First-principles data

SevenNet-0 (machine-learned potential) run on GaBiO (space group R-3m) (remark: doubtful: it includes the strain energy of another functional's geometry) finished: formation energy = -0.8 eV/atom
SevenNet-l3i5 (machine-learned potential) run on BaCdBiF (space group P4/nmm) finished: formation energy = -1.8 eV/atom
rev-vdW-DF2 run on K4Cu2AsSb (space group Amm2) (remark: doubtful: it includes the strain energy of another functional's geometry) finished: formation energy = -0.3 eV/atom
BEEF-vdW run on Ag13In3 (space group Amm2) finished: formation energy = 0.0 eV/atom